Crystal  Case  Method  Mean length of the bonds between As and ligand O [angstrom]  Mean As–oxo bond distance [angstrom]  no. of H-bonds donated to outer H₂O  Number of solute–outer water hydrogen bonds with the solute as acceptor
[AsO2(HO2)2]− in water  tetrahedral, singlet, ligand bound by 2 O, protonated at O ×2; ligand, in any protonation state: peroxide  B3LYP-D4/C-PCM with 12 explicit outer waters  1.812  1.656  2  6